Calculated properties

MoSi₂(110) surface step MoO(OH)Br₂(a) → MoO₂Br₂(a) + H(a) (tetragonal phase, Mo/Si-terminated)
functional: harmonic transition-state theory on RPBE//rev-vdW-DF2
log10 of the forward rate constant in s⁻¹ (200 °C): 6.0
log10 of the forward rate constant in s⁻¹ (300 °C): 7.2
log10 of the forward rate constant in s⁻¹ (400 °C): 8.1
log10 of the backward rate constant in s⁻¹ (300 °C, per site at unit coverages): 6.6

substitutional Mn on the Si site at the coherent C54 TiSi₂(001)/O-terminated α-quartz SiO₂(0001) interface, one solute atom per 0.59 nm², matched at 1:1 surface cells, rotated by 0.1°, SiO2 strained by -2.9% and -3.4%, with a the shortest axis and c the longest
functional: RPBE
remark: not checked against measurements; an idealized interface, with no sites tried inside the SiO2
segregation energy from a substitutional site in bulk TiSi2 (negative if bound) (most stable site): -1.45 eV

zinc blende ZnO with Se on 4.17% of the anion sites, stress-free, Zn48O46Se2 cell
functional: DFT-PBEsol
remark: not checked against measurements
lattice constant a: 4.589 Å

amorphous GeSe2, reaction Ge-Se + H2 → Ge-H + H-Se of one molecule with one Ge-Se bond, at one 2.56 Å bond picked for a low transition state, with the attacked Ge bonded to 2 Se, and the leaving Se to 2 Ge at an angle of 111° to the bond
functional: r2SCAN+rVV10
remark: a learned potential made the glass
zero-point correction to the energy of the molecule beside the bond before it reacts (relative to the free gas and the empty glass): 0.10 eV

otherwise clean Ge(001)-2×1 under +1.5% in-plane strain, reaction SiH2Cl* → SiH2* + Cl* (decomposition of an adsorbed fragment; the group's Cl moves to a surface Ge atom that is three or more bonds from its site, and its Si atom bonds to a surface Ge atom that is two bonds from its site) at the two atoms of one dimer (Ge-SiH2Cl and Ge-Cl), 2.64 nm² cell
functional: transition-state theory on RPBE//r2SCAN+rVV10
remark: r2SCAN+rVV10 missed its lab check on barriers; a state with two lone dangling bonds may have a lower, spin-polarized form; may be too high, as neighbouring dimers tilt alike at a saddle
log10 of the rate constant of crossing the barrier in s⁻¹ (300 °C): 1.8
log10 of the rate constant of crossing the barrier in s⁻¹ (400 °C): 3.3
log10 of the rate constant of crossing the barrier in s⁻¹ (500 °C): 4.4

(101)-oriented alpha-cristobalite SiO₂ with 4.9 Q3 Si-OH surface sites per nm², band of the bend of OH bonded to Si (mixed with the Si-O stretch of OH bonded to Si; the higher in wavenumber of 2 such; one mode per cell) at the reacting site after the step O-SiMe3* + ZrCl4 → O-ZrCl3* + SiMe3Cl (earlier: SiMe3(NMe2) binds at O-H and loses NMe2 as HNMe2), 1.6 nm² cell
functional: rev-vdW-DF2
remark: such values missed their lab check in r2SCAN+rVV10; the product may have lower forms
harmonic wavenumber: 896 cm-1

GaN(0001) surface with 3/4 of the topmost Ga atoms terminated by OH and the remaining 1/4 by H₂O, Zn atom (in C2H5Zn; bonded to C, and to 3 O of the surface) of the adsorbed product of the step O-H* + ZnEt2 → O-ZnEt* + C2H6, coverage 0.95 per nm²
functional: PBEsol ΔSCF on r2SCAN+rVV10 geometries
remark: not checked against measurements; the slab has an unscreened polarization field; the surface is metastable, as it has a lower form; the product may have lower forms
core-level Zn 2p3/2 binding-energy shift (relative to Zn bonded to 2 C in gaseous ZnEt2): -2.49 eV

diamond cubic silicon, substitutional platinum next to substitutional selenium, charge 0, spin 1, about C3v symmetry, nucleus: Se with 3 Si at 2.42 Å and 1 Pt at 2.50 Å, part of the defect, 2.5 Å from the atom with the most spin
functional: r2SCAN on HSE06 geometries
remark: the ground state is unsure; sensitive to the k-mesh; rough, as it's sensitive to the k-mesh; the isotropic part lacks core polarization; in a test radical the isotropic part was over 25% off the all-electron value
isotropic ⁷⁷Se hyperfine coupling a: -22.7 MHz
axial ⁷⁷Se hyperfine coupling b (A∥ = a + 2b): -2.84 MHz

hydroxylated m-HfO₂(001) at a bridging OH coverage of 7.6 nm⁻², Cl atom (bonded to Si, and to Hf of the surface; accepting an H bond from O; one of 2 alike) of intact adsorbed SiCl4, coverage 0.95 per nm²
functional: PBEsol ΔSCF on r2SCAN+rVV10 geometries
remark: its lab check passed, but had no case like this
core-level Cl 2p3/2 binding energy (from the vacuum level of the adsorbate-free surface, calibrated to one measured line): 203.96 eV

MoOCl₄(ads) on Mo₃Si(110) with Si termination and a precoverage of 8.9 Si/nm², 1.35 nm² cell
functional: r2SCAN+rVV10//rev-vdW-DF2
remark: the same calculation in rev-vdW-DF2 missed its lab check on clean surfaces; an adsorbed state may be short-lived; it may split as it lands; it binds differently on the clean surface
change in adsorption energy from the clean surface (positive if weaker): 0.83 eV

hydroxylated m-ZrO₂(1̄11) at a bridging OH coverage of 4.5 nm⁻², surface Zr atom (bonded to 6 O, and to N of the adsorbate; 1.5 Å below the adsorbate-free surface's top heavy atom; one of 2 alike) beside intact adsorbed Sn(NMe2)4, coverage 0.75 per nm²
functional: HSE06 ΔSCF on r2SCAN+rVV10 geometries
remark: its lab check passed, but had no case like this; its calibration, in a metal, may not carry over; a bond of the surface opens; less sure, as electrons probably drifted into a level that the hole pulls down; less sure for a transition metal in a compound
core-level Zr 3d5/2 binding energy (from the vacuum level of the adsorbate-free surface, calibrated to one measured line): 186.07 eV

pristine (110) surface of rutile SnO₂, ordered monolayer of the carboxylic acid C7HF5O2 (R-COOH → RCOO* + H*, R = pentafluorophenyl, H* on a surface anion), 2.33 molecules per nm², 1 per cell
functional: rev-vdW-DF2
remark: this kind of calculation missed its lab check; sensitive to the slab's thickness; such changes were mostly too negative
change in work function on coating (the step in the vacuum level, with no band bending): -1.28 eV

silicon dangling bond back-bonded to three silicon atoms near the interface of SiO₂ with Si(001) (model #3), 0.8 Å into the Si from interface 2, total charge 0, reaction: Si• + H2O → Si-OH + H
functional: DFT-HSE06
remark: one path at one site in one model; the bonds that change differ from those named; the released atom ends up bonded, not free; the products have a lower arrangement; not checked against measurements
reverse barrier: 0.91 eV

HfB2 [P6/mmm], interstitial C, most stable site, C next to 2 B, C taken from CH4 with release of H2
functional: DFT-r2SCAN
remark: not checked against measurements
solution energy (without zero-point energy): 6.63 eV
solution energy (with zero-point energy): 6.12 eV

alpha-Al2O3 [R-3c], C on Al's site next to Si on Al's site, charge -1, spin 1/2, about C1 symmetry, nucleus: O with 3 Al at 1.76 to 1.84 Å, 2.29 Å from the atom with the most spin
functional: PBEsol on HSE06 geometries
isotropic ¹⁷O hyperfine coupling a: -71.0 MHz
axial ¹⁷O hyperfine coupling b (A∥ = a + 2b): -18.1 MHz
quadrupole coupling eQVzz/h of ¹⁷O: 2.54 MHz
net spin on the atom (in its Voronoi cell): 0.111 electrons

Zn/O co-substituted B1-Al₀.₆₇Sc₀.₃₃N (Zn on 2.08% of cation sites, O on 2.08% of anion sites), stress-free, one quasi-random Al31Sc16ZnN47O cell
functional: DFT-r2SCAN
remark: not checked against measurements
lattice constant a: 4.224 Å